First-principles data

(11-20) Hg3ZnTe4 surface (R3m), 6.8 Å thick
functional: PBEsol
surface energy: 0.21 J/m2

La5SnGe2 (Fmmm), V_La[0] defect (14-fold site), 32 atoms per supercell, pure elements as reference
functional: LDA
remark: doubtful: it includes the strain energy of another functional's geometry
ΔE_f: 1.61 eV

γ-molybdenum monocarbide (P-6m2), Gd_Mo defect, 1-in-18 replacement
functional: r²SCAN
density of states within about 0.4 eV of the Fermi energy: 0.327 states/eV per atom
spin polarization P close to the Fermi level: -4.45 %
net spin magnetic moment per cell: 7.651 Bohr magnetons
largest atomic spin magnetic moment: 6.932 Bohr magnetons

(11-20) MgCdTe2 surface (R3m), 9.2 Å thick
functional: mBEEF
E_vac − E_CBM: 3.61 eV

Ti2AgCuAl2 (Amm2), neutral Ag vacancy (12-fold site), 36-atom cell, from the pure elements
functional: r²SCAN+D3(BJ)
remark: doubtful: it includes the strain energy of another functional's geometry
ΔE_f: 1.42 eV

Nb2WS4Se2 (Cm), freestanding sheet, 1 layer thick
functional: r²SCAN
remark: doubtful
E_vac − E_F: 6.06 eV

HfVO4 (I4_1md)
functional: r²SCAN
average volume per atom: 11.1 Å3/atom

Ga7As6Sb (Cm), Sb_As[0] defect (site 5 of 6), 42 atoms per supercell, pure elements as reference
functional: PBEsol
ΔE_f: 0.53 eV

Sc4ZrZn (P4/mmm), (110) surface, 9.1 Å film
functional: r²SCAN
mean nearest-neighbor separation: 2.935 angstrom
film thickness (nucleus to nucleus): 6.809 angstrom
minimum distance between any two atoms: 2.814 angstrom

Zr3S2Se4, neutral S-on-Se antisite (site 2 of 2) in a sheet, 27-atom cell
functional: PBEsol
ionisation energy: 5.74 eV

(11-20) Be2Hf surface (P6/mmm), 7.5 Å thick
functional: TM
density of states within about 0.2 eV of the Fermi energy: 0.969 states/eV per atom

GeSi13 (R3)
functional: HSE06
theoretical largest energy gap near the Fermi level: 1.126 eV
theoretical energy of the lowest unoccupied state relative to the highest occupied state: 1.126 eV